Computed values

Compound  Space group  Method  Remark  Formation energy [eV atom⁻¹]
Ag1 Pd1 Zr4  Cmmm, #65  AM05  doubtful: it includes the strain energy of another functional's geometry  -0.28
AlNiP  I4/mmm  LDA  -  -0.48
Ag2 Lu3 O4 Y1  Amm2, #38  r2SCAN  -  -2.63
PbSn3Te2Se2  Cmmm  r2SCAN  -  -0.36
Cd3 Zr2  P4/nmm, #129  PBEsol  -  -0.15
O6 Rb4 S1 Se1  P3m1, #156  r²SCAN+D3(BJ)  -  -1.76
CaLaCu  Cmcm  HSE06  -  -0.10
In1 La1 Y2  P4/mmm, #123  r²SCAN+D3(BJ)-ATM  -  -0.33
As2 In3 P1  P3m1, #156  LDA  -  -0.22
As1 Cl5 Fr2  I4mm, #107  vdW-DF-cx  -  -1.51
HfMo2O8 (hafnium molybdate)  P-3m1, #164  r²SCAN+D3(BJ)  -  -2.55
CaBe2As2  P-3m1  PET-MAD-S 1.6 (machine-learned potential)  -  -0.76
Al4NAs2P  P3m1  PBEsol  -  -0.45
S3 Se3 Ti1 Zr2  P3m1, #156  optB88-vdW  doubtful: it includes the strain energy of another functional's geometry  -1.51
N4 Ta3 Ti3  P4mm, #99  LDA  doubtful: it includes the strain energy of another functional's geometry  -1.43
SrMg2Y  P4/mmm  LDA  -  -0.06
Sb1 Si1 Te3  R-3, #148  optB86b-vdW  -  -0.10
Ba2 La1 O6 Ta1  R-3, #148  r²SCAN+rVV10  -  -3.44
Cd1 Cs1 Na1 S2  P3m1, #156  PBEsol  -  -0.93
Hg2 Se4 Si1  I-4, #82  r2SCAN  -  -0.38
SrMgPt2Ga4  Amm2  WC  doubtful: it includes the strain energy of another functional's geometry  -0.64
N3 Nb1 Ru1 Ta1  Amm2, #38  PBEsol  -  -0.69
In3GaGe4O14  R-3m  HSE06  -  -1.65
Cu1 Pt2 Y1  P4/mmm, #123  PET-OMat-S (machine-learned potential)  -  -0.81
Hf1 N2 W2  Immm, #71  PET-MAD-S 1.6 (machine-learned potential)  -  -0.62
Al1 Mg2 Sc1  P4/mmm, #123  rVV10  -  -0.19
Hf1 N1 Ti2  Cmmm, #65  r2SCAN  -  -1.15
MgIn8  I4/mmm  HSE06  -  -0.02
Br2 H3 I1 Se3 Th3  Cm, #8  SevenNet-0+D3(BJ) (machine-learned potential)  -  -1.52
In2 N1 P1  P3m1, #156  PBEsol  -  0.05
Au1 N1 Sr6  C2/m, #12  optB86b-vdW  doubtful: it includes the strain energy of another functional's geometry  -0.42
Ru1 W3  Immm, #71  LDA  doubtful: it includes the strain energy of another functional's geometry  0.18